{"formula": "BaAgI3", "sg": "C2/m", "case": "neutral Ba vacancy, 30-atom cell", "xc": "DFT (r2SCAN)", "remark": "doubtful: the moment doesn't fit the electron count, so bands are partly filled on this k-mesh", "cell spin magnetic moment [Bohr magnetons]": 1.258, "maximum local spin moment [Bohr magnetons]": 0.223}